DFT results

With GGA-PBEsol, we obtain for Au₂Nb [I4/mmm] (remark: without LO-TO splitting) an ω_max(Γ) of 199 cm⁻¹.
With r²SCAN, we obtain for Ni₂Pt₅Co₂Fe [P2/m] (remark: without LO-TO splitting) an ω_max(Γ) of 249 cm⁻¹.
Calculations on P substituting for F in Sr5Pb3F [Fmmm] (1 in 4) with r²SCAN (remark: doubtful: a label or description may not fit the structure that was computed) yield an electronic density of states near the Fermi level (within about 0.4 eV) of 0.516 states/eV per atom.
Calculations on a substitutional P impurity at the Se site (P_Se) (next to 2 Hf and 1 Ti) in TiHf₃S₅Se₃ [Cm] (1/9 substitution) with HSE06+D3(BJ) yield a theoretical maximum gap around the Fermi energy of 0.918 eV and a theoretical HOMO-LUMO gap of 0.000 eV.
Calculations on a substitutional Pt impurity at the Al site (Pt_Al) (site 2 of 2) in D022 tantalum trialuminide (1/27 substitution) with r²SCAN+D3(BJ) (remark: doubtful) yield a substitution energy of -0.81 eV.
Calculations on Co2PtNi [I4/mmm] with LDA+SOC yield a magnetic moment of 1.08 μ_B/atom.
Calculations on a substitutional Cd impurity at the Pt site (Cd_Pt) in CuAu-type PtNi (x_Cd = 12.5%) with MS-B86bl (remark: doubtful: the cells may be in different spin or electronic states, so their differences needn't come from the stated change) yield an electronic density of states near the Fermi level (within about 0.4 eV) of 1.054 states/eV per atom, a spin polarization ratio near the Fermi energy of -46.98 %, a net spin magnetization integrated over the cell of 8.558 μB and a max. atomic spin moment m_s of 0.830 μB.
With HSE, we obtain for an InCuAg₂Se₄(100) slab [I4̄2m] (d_slab = 3.6 Å) a theoretical band gap E_g of 0.75 eV.
Calculations on Os substituting for Fe in Fe4Ir3Ni [C2/m] (1 in 16) with optPBE-vdW (remark: not the ground state) yield an electronic density of states near the Fermi level (within about 0.4 eV) of 1.234 states/eV per atom, a spin polarization ratio near the Fermi energy of 7.71 %, a net spin magnetization integrated over the cell of 33.92 μB and a max. atomic spin moment m_s of 2.261 μB.
Calculations on a neutral Na vacancy in NaTlO2 [P63/mmc] (32-atom cell, from the pure elements) with DFT-LDA (remark: doubtful: it includes the strain energy of another functional's geometry) yield a formation energy of 4.21 eV.
Calculations on CuPt₂Hf [Pmmn] with MACE-MPA-0 (machine-learned potential) yield a Hill-averaged shear modulus G_H of 67.23 GPa, an isotropic Young's modulus in the Voigt–Reuss–Hill (VRH) scheme of 180.8 GPa, a ν_H of 0.344, a speed of sound (longitudinal, polycrystalline) of 4.124 km/s, a shear sound speed (polycrystalline) of 2.009 km/s and a θ_D from elastic constants of 268.0 K.
With GGA-PBEsol, we obtain for a Pd₂TeSe₂S(100) slab [P2₁] (d_slab = 6.1 Å) an average nearest-neighbour interatomic distance of 2.365 Å, an extent of the slab's atomic coordinates along the surface normal of 5.029 Å and a shortest interatomic distance of 2.294 Å.